Computed values

GGA-PBE run on TbCrSi3 in Cmmm (remark: 4f levels left out) finished: computed gap between filled and empty bands at the mesh's k-points, which can be wider than the band gap (0 if under 0.1 eV) = 0.00 eV
r2SCAN meta-GGA run on AuCoF3 in R-3c, #167 finished: computed gap between filled and empty bands at the mesh's k-points, which can be wider than the band gap (0 if under 0.1 eV) = 0.00 eV
PBE+U run on RbNiGaF6 in Imma, #74 finished: computed gap between filled and empty bands at the mesh's k-points, which can be wider than the band gap (0 if under 0.1 eV) = 4.52 eV
r2SCAN meta-GGA run on CsBeNiF6 in Imma, #74 finished: computed gap between filled and empty bands at the mesh's k-points, which can be wider than the band gap (0 if under 0.1 eV) = 0.92 eV
PBE+U run on NiSnP2O8 in Pmc21 finished: computed gap between filled and empty bands at the mesh's k-points, which can be wider than the band gap (0 if under 0.1 eV) = 2.26 eV
r2SCAN meta-GGA run on BaMn6CoO12 in R-3, #148 finished: computed gap between filled and empty bands at the mesh's k-points, which can be wider than the band gap (0 if under 0.1 eV) = 0.00 eV
r2SCAN meta-GGA run on Mn2TeSe2O8 in C2/c, #15 finished: computed gap between filled and empty bands at the mesh's k-points, which can be wider than the band gap (0 if under 0.1 eV) = 2.60 eV
GGA-PBE run on Mn3Al9P in P63/mmc, #194 finished: computed gap between filled and empty bands at the mesh's k-points, which can be wider than the band gap (0 if under 0.1 eV) = 0.00 eV
GGA-PBE run on ZrVAl in Amm2, #38 finished: computed gap between filled and empty bands at the mesh's k-points, which can be wider than the band gap (0 if under 0.1 eV) = 0.00 eV
GGA-PBE run on Tb4Ni13C4 in Cmmm, #65 (remark: 4f levels left out) finished: computed gap between filled and empty bands at the mesh's k-points, which can be wider than the band gap (0 if under 0.1 eV) = 0.00 eV
r2SCAN meta-GGA run on LiCoPbO4 in Imma, #74 finished: computed gap between filled and empty bands at the mesh's k-points, which can be wider than the band gap (0 if under 0.1 eV) = 1.26 eV
r2SCAN meta-GGA run on Ba5Cr2BiO10 in I4/mmm, #139 finished: computed gap between filled and empty bands at the mesh's k-points, which can be wider than the band gap (0 if under 0.1 eV) = 0.00 eV
GGA-PBE run on YNi4Ga8 in I4/mmm, #139 finished: computed gap between filled and empty bands at the mesh's k-points, which can be wider than the band gap (0 if under 0.1 eV) = 0.00 eV
r2SCAN meta-GGA run on Fe9Ni3O16 in Pmm2, #25 finished: computed gap between filled and empty bands at the mesh's k-points, which can be wider than the band gap (0 if under 0.1 eV) = 0.00 eV
r2SCAN meta-GGA run on Ca3InNiO6 in R-3c, #167 finished: computed gap between filled and empty bands at the mesh's k-points, which can be wider than the band gap (0 if under 0.1 eV) = 0.00 eV
PBE+U run on CaV3Rh4O12 in Im-3, #204 finished: computed gap between filled and empty bands at the mesh's k-points, which can be wider than the band gap (0 if under 0.1 eV) = 0.00 eV
PBE+U run on Li2FeHfF8 in I-4, #82 finished: computed gap between filled and empty bands at the mesh's k-points, which can be wider than the band gap (0 if under 0.1 eV) = 4.68 eV
r2SCAN meta-GGA run on LiLa4CrO8 in Cmmm, #65 finished: computed gap between filled and empty bands at the mesh's k-points, which can be wider than the band gap (0 if under 0.1 eV) = 1.49 eV
PBE+U run on MgCr3Fe2O8 in Cm finished: computed gap between filled and empty bands at the mesh's k-points, which can be wider than the band gap (0 if under 0.1 eV) = 2.17 eV
PBE+U run on Li4EuPt in Pmma, #51 finished: computed gap between filled and empty bands at the mesh's k-points, which can be wider than the band gap (0 if under 0.1 eV) = 0.00 eV
r2SCAN meta-GGA run on Ba3Mn2O7 in I4/mmm, #139 finished: computed gap between filled and empty bands at the mesh's k-points, which can be wider than the band gap (0 if under 0.1 eV) = 0.00 eV
r2SCAN meta-GGA run on Rb4MnO4 in P-1 finished: computed gap between filled and empty bands at the mesh's k-points, which can be wider than the band gap (0 if under 0.1 eV) = 0.69 eV
PBE+U run on Eu7F12ClBr in P-6 finished: computed gap between filled and empty bands at the mesh's k-points, which can be wider than the band gap (0 if under 0.1 eV) = 2.36 eV
r2SCAN meta-GGA run on Pb2FeB2O6 in P21/c, #14 finished: computed gap between filled and empty bands at the mesh's k-points, which can be wider than the band gap (0 if under 0.1 eV) = 1.68 eV
PBE+U run on Eu2Ni5Cu5 in Pmmm finished: computed gap between filled and empty bands at the mesh's k-points, which can be wider than the band gap (0 if under 0.1 eV) = 0.00 eV
r2SCAN meta-GGA run on SmFeB3O7 in Cmme (remark: 4f levels left out) finished: computed gap between filled and empty bands at the mesh's k-points, which can be wider than the band gap (0 if under 0.1 eV) = 0.96 eV
PBE+U run on FeNi2TeO6 in R3, #146 finished: computed gap between filled and empty bands at the mesh's k-points, which can be wider than the band gap (0 if under 0.1 eV) = 0.00 eV
r2SCAN meta-GGA run on MnBi2F12 in I-42d, #122 finished: computed gap between filled and empty bands at the mesh's k-points, which can be wider than the band gap (0 if under 0.1 eV) = 0.74 eV
r2SCAN meta-GGA run on K3Na3CoO4 in P63mc, #186 finished: computed gap between filled and empty bands at the mesh's k-points, which can be wider than the band gap (0 if under 0.1 eV) = 0.25 eV
r2SCAN meta-GGA run on CsGaVO4 in Imm2, #44 finished: computed gap between filled and empty bands at the mesh's k-points, which can be wider than the band gap (0 if under 0.1 eV) = 0.51 eV
r2SCAN meta-GGA run on BaScCoF7 in C2/c, #15 finished: computed gap between filled and empty bands at the mesh's k-points, which can be wider than the band gap (0 if under 0.1 eV) = 1.86 eV
r2SCAN meta-GGA run on TlNiFeF6 in C2/c finished: computed gap between filled and empty bands at the mesh's k-points, which can be wider than the band gap (0 if under 0.1 eV) = 1.37 eV